Simulation summary

According to r²SCAN, In on Si's site near the interface of SiO2 on Si(001) (3.6 Å into the Si from interface 1) (remark: one site in one model; the same calculation in HSE06 missed its lab check) has an ε(0/-1) − E_VBM, Si of 0.13 eV.